Calculations on N(O)–Vac(In) in bixbyite In2O3 (Ia-3) (on the In site with 6 O neighbours at a mean 2.19 Å, net spin 0 μB at charge +2 and 1 μB at charge +1) with HISS (remark: it has rearranged away from the named sites; one charge is never the lowest (negative U); the host also self-traps holes; such barriers missed their lab check, and real ones can be far lower) yield a classical hole trapping barrier from configuration-coordinate potential energy curves, defect charge +1 before capture of 0.24 eV.
With BEEF-vdW on rev-vdW-DF2 geometries, we obtain for an ordered monolayer of the phosphonic acid C7H9O3P (R-PO(OH)2 → RPO3H* + H*, R = benzyl, H* on a surface anion) on bare (10-10) surface of GaN (2.43 molecules per nm², 2 per cell) (remark: this kind of calculation missed its lab check; such changes were mostly too negative; protons moved, so the layer isn't quite the equation's product) a ΔWF upon coating (vacuum-level offset, band bending not included) of 0.46 eV.
With HSE06 ΔSCF on r2SCAN geometries, we obtain for a Zn atom (neighbours O at 1.92, 1.95 and 1.98 Å; H at 1.76 Å; nearest metal Zn at 2.73 Å; 1.76 Å from the defect) at an O vacancy holding one H (charge +1; as H on metal; the missing O was bonded to 4 Zn; nearest metals Zn at 1.9 Å, Zn at 2.0 Å, Zn at 2.0 Å, Zn at 2.6 Å and In at 3.0 Å) in amorphous In-Zn oxide (In:Zn = 1:5) (remark: not checked against measurements; a learned potential made the glass; without the cell's charged background, about 0.2 eV higher per unit of positive charge) a Zn 2p XPS binding energy shift vs. the mean over Zn atoms in the defect-free film of 0.41 eV.
Calculations on an O atom (bonded to 1 In and 2 Ga; 3.41 Å from the defect) at interstitial H (charge -1; as a hydroxyl; nearest metals Ga at 2.4 Å, Ga at 2.6 Å, In at 2.6 Å, Ga at 2.7 Å and In at 3.0 Å) in amorphous InGaO_x (In/Ga = 1/2) with r2SCAN (remark: such values missed their lab check; a learned potential made the glass; metals trap two of the electrons, and in HSE06 such forms are almost never as stable as charge +1) yield a ¹⁷O quadrupolar coupling constant C_Q of 2.40 MHz and an electric field gradient asymmetry parameter of 0.51.
With r2SCAN, we obtain for diffusion of Pd along the coincidence interface between Rh(111) and Ti-terminated TiN(111) (matched at 16:13 surface cells, rotated by 13.9°, TiN strained by -0.4% and -0.4%) (remark: this method missed its lab check; an idealized interface; metastable, as the host can rebuild around the defect) an energy of the Pd_Rh–v_Rh pair above the most favourable Pd configuration there of 1.35 eV.
With r2SCAN+rVV10, we obtain for the ligand transfer F* + SiHCl(CH3)2 → Cl* + SiHF(CH3)2, which hands Cl to a top Y atom (originally bonded to 3 O and 3 F) on fluorine-terminated bixbyite-type Y2O3(111) with a F surface density of 3.1 nm⁻² (1.94 nm² cell) a zero-point correction to the apparent activation barrier, measured from the separated reactants of 0.03 eV and a change in zero-point energy from the separated reactants to the separated products of 0.01 eV.
With PBEsol ΔSCF on HSE06 geometries, we obtain for an O atom (bonded to 2 Si at 1.60 to 1.64 Å with an angle of 123°; 3.5 Å from the defect's centre; 5.9 Å into the amorphous SiO2 from the other interface) at an O vacancy (charge 0; 5.7 Å into the amorphous SiO2 from the interface) in a stack of amorphous SiO2 on amorphous InGaZnO4 (model 2) (remark: atoms' shifts narrowly missed their lab check; one small model of the interface) an O 1s BE shift vs. the same atom without the defect of -0.05 eV, a ΔE_B^initial(O 1s) vs. the same atom without the defect of 0.00 eV and a final-state relaxation contribution to the O 1s BE shift vs. the same atom with no defect of -0.05 eV.
With r2SCAN+rVV10, we obtain for a Si dangling bond (backed by three C) near the interface of SiO2 on 4H-SiC(11-20) (0.8 Å into the 4H-SiC from interface 1, total charge 0, reaction: Si-H + H′2 → Si-H′ + HH′) (remark: one path at one site in one model; an end point may not be fully relaxed; the path dips below its end; the products have a lower arrangement; the same calculation in HSE06 missed its lab check) a reverse reaction barrier of 2.51 eV and an energy difference between final and initial states, E_f − E_i of 0.15 eV.
Calculations on an O atom (bonded to H and C; donating an H bond to F) of intact adsorbed HCOOH on amorphous HfO2 with 6.7 F atoms/nm² (coverage 0.84 per nm²) with r2SCAN on r2SCAN+rVV10 geometries (remark: one small patch, and a learned potential made the glass; the surface is metastable, as it has a lower form; at best metastable, as a reacted form is lower; a bond of the surface opens; less sure, as electrons probably drifted into a level that the hole pulls down) yield a Bader charge on O in the core-hole state, including the charge of the hole of -0.71 e and a ΔN_Bader of the adsorbate (core-hole state minus ground state, overestimates charge transfer) of 0.23.
With r2SCAN+rVV10 on rev-vdW-DF2 geometries, we obtain for an ordered monolayer of the phosphonic acid C6H6F9O3P (R-PO(OH)2 → RPO3H* + ½ H2, R = 1H,1H,2H,2H-perfluorohexyl) on bare Au(111) (remark: not checked against measurements; without the herringbone reconstruction; a small difference, which magnifies errors) a reaction energy per additional molecule as coverage goes from 2.29 to 2.75 nm⁻² (negative if favourable) of -0.9 eV and a reaction energy per additional molecule as coverage goes from 2.75 to 3.43 nm⁻² (negative if favourable) of -1.2 eV.
With r2SCAN+rVV10, we obtain for the band of the torsion of OH bonded to Si (mixed with the bend of OH bonded to Si; one mode per cell) at the reacting site after the step O-HfI3* + NH3 → O-HfI2(NH2)* + HI (earlier: HfI4 binds at O-H and loses I as HI) on low-cristobalite SiO2(101) (single-silanol coverage: 4.9 nm⁻²) (1.6 nm² cell) (remark: such values missed their lab check in r2SCAN+rVV10; the product may have lower forms) a band position (harmonic approximation) of 862 cm⁻¹.
With ωB97X-D3(BJ), we obtain for the gas-phase proton-transfer reaction Ga(OH)2F + H2O → Ga(OH)3 + HF a bond length r(Ga–F) (reactant 1, reacting bond) of 1.76 angstrom, a Mayer bond index for the Ga-F bond that reacts in the first reactant of 0.98, a Hirshfeld charge of Ga in the first reactant of 0.73 e, a H–O bond length (reacting bond, second reactant) of 0.96 angstrom and a second-reactant Mayer bond order for the H–O bond that undergoes reaction of 1.00.
With HSE06 (relaxed in HSE06) + transition-state theory with r2SCAN prefactors, we obtain for hydrogen interstitial (H_i) in a-In-Al-Zn-O with In:Al:Zn = 3:1:2 (154-atom sample no. 4) (remark: a learned potential made the glass; the activation energy is too high, to judge by measurements on In-Ga-Zn oxides) a log10 of the defect diffusivity in cm²/s, charge +1, 100 °C of -20.9, a log10 of the defect diffusivity in cm²/s, charge +1, 200 °C of -16.8, a log10 of the defect diffusivity in cm²/s, charge +1, 300 °C of -14.2 and a log10 of the defect diffusivity in cm²/s, charge +1, 400 °C of -12.4.
With PBEsol ΔSCF on r2SCAN+rVV10 geometries, we obtain for an N atom (bonded to C and W) of intact adsorbed W(NtBu)2(NMe2)2 on clean cubic TaN(100) in a distorted geometry (coverage 0.65 per nm²) (remark: its lab check passed, but had no case like this; the thin slab distorts; the surface is metastable, as it has a lower form; the slab is probably too thin, so it may be 0.4 eV off; at best metastable, as a reacted form is lower; a bond of the surface opens) a N 1s core-level binding energy relative to E_F (calibrated against one experimental peak) of 397.07 eV and a XPS chemical shift of N 1s from the substrate component of -1.57 eV.
Calculations on breaking of the Si–P bond of cluster SiF3–PH2 (model of phosphorus-doped Si) by OH⁻ ions in water (3 further explicit waters, etchant at 1 mol/L, associative path) with ωB97M-V/SMD//B3LYP-D4 (remark: this method missed its lab check; the change with temperature is unreliable) yield a free energy of activation ΔG_act (80 °C, max. rise from reactants or any prior minimum) of 56.0 kJ mol⁻¹ and a decadic logarithm of the Eyring–Polanyi rate per bond in s⁻¹ at 80 °C with etchant at 1 mol dm⁻³ of 4.6.
Calculations on Be(Ga)–Cl(O) in beta-Ga2O3 (charge +1, spin 1/2, on the Ga site with 4 O at a mean 1.84 Å and the O site with 3 Ga at a mean 1.91 Å, about C1 symmetry, nucleus: Ga with 4 O at 1.81 to 1.89 Å, 3.16 Å from the atom with the most spin) with HSE06 (remark: the isotropic part lacks core polarization) yield an isotropic hf interaction constant a of ⁶⁹Ga of -34.0 MHz and an axial hyperfine coupling constant b of ⁶⁹Ga (with A∥ = a + 2b) of 0.59 MHz.